Computed values

Within r²SCAN, tetragonal Y4GeS3 (#139) is found to have a mean Bader charge (Y) of 1.76 e, a mean Bader charge (Ge) of -2.13 e and a mean Bader charge (S) of -1.63 e. Within r²SCAN, tetragonal NiMo4Ta5 (#123) is found to have a nearest neighbours (Ta–Ni) of 2.72 Å and a nearest neighbours (Ta–Mo) of 2.74 Å. rhombohedral YSrSe2 (#166) was studied in r2SCAN+rVV10, where its states at the Fermi level per eV per atom of its element (Sr 4d) equals 0.34, its states at the Fermi level per eV per atom of its element (Y 4d) equals 0.95 and its states at the Fermi level per eV per atom of its element (Se 4p) equals 0.061. triclinic C8H6BrN (#2) was studied in r2SCAN+rVV10 shifted to the HSE06 gap, where its onset of direct absorption at 1 per μm equals 4.53 eV, its theoretical onset above band gap equals 0.12 eV, its onset of direct absorption at 10 per μm equals 4.56 eV, its direct absorption at 589 nm equals 0.00 per μm and its efficiency of an ideal solar cell 0.5 μm thick by direct absorption equals 0.0 %. Within r2SCAN+U, orthorhombic PdCuRbF5 (#74) is found to have a largest spin moment within a sphere of 0.81 μB, a mean spin splitting in the top 1 eV of filled states of 0.008 eV, a mean spin splitting in the bottom 1 eV of empty states of 0.026 eV and a best other order less best altermagnet of 0.0 meV per magnetic atom. rhombohedral Cu2Mg2LaGe2 (#166) was studied in r²SCAN, where its mean Bader charge (La) equals 1.48 e, its mean Bader charge (Mg) equals 1.53 e, its mean Bader charge (Cu) equals -0.64 e and its mean Bader charge (Ge) equals -1.63 e. Within r²SCAN, monoclinic HfInCuS3 (#11) is found to have a quadrupole coupling size (In) of 37.4 MHz, a highest NQR line (In) of 5.98 MHz, a field gradient Vzz (Hf) of -6.08 ×10²¹ V/m², a field gradient's asymmetry (Hf) of 0.73, a quadrupole coupling size (Hf) of 496 MHz and a highest NQR line (Hf) of 100 MHz. monoclinic C10H10Na2O8S2 (#14) was studied in r2SCAN+rVV10, where its field gradient Vzz (Na) equals 1.26 ×10²¹ V/m², its field gradient's asymmetry (Na) equals 0.37, its quadrupole coupling size (Na) equals 3.17 MHz, its highest NQR line (Na) equals 1.62 MHz, its field gradient Vzz (S) equals -1.09 ×10²¹ V/m² and its field gradient's asymmetry (S) equals 0.77. orthorhombic Ga5RhTi6 (#71) was studied in r²SCAN, where its nearest neighbours (Ti–Ga) equals 2.74 Å, its nearest neighbours (Ti–Rh) equals 2.75 Å and its nearest neighbours (Ga–Ga) equals 2.78 Å. BaLaB12 (P4/mmm) was studied in r²SCAN, where its states at the Fermi level equals 0.081 per eV per atom. tetragonal IrRhCaGe2 (#119) was studied in r²SCAN, where its resistivity times mean free path along worst axis equals 22.5 ×10⁻¹⁶ Ω m². Within r²SCAN, tetragonal InAuZrHf (#99) is found to have a resistivity times mean free path along worst axis of 22.0 ×10⁻¹⁶ Ω m².